Simulation summary

According to r²SCAN+rVV10, a surface O atom (bonded to Si, and to Hf of the adsorbate; 3.2 Å below the adsorbate-free surface's top heavy atom) beside reacted Hf(OMe)4 (turned into C4H13HfO4 (with H from the slab, on O)) on amorphous SiO2 terminated with 2.1 OSiMe3 and 2.1 OH per nm² (adsorbed at a surface density of 0.69 × 10¹⁴ per cm²) (remark: one small patch, and a learned potential made the glass; the surface is metastable, as it has a lower form; other products may be lower) has a d_O-Si of 1.59 Å and an O–Hf(ads) bond length of 2.08 Å.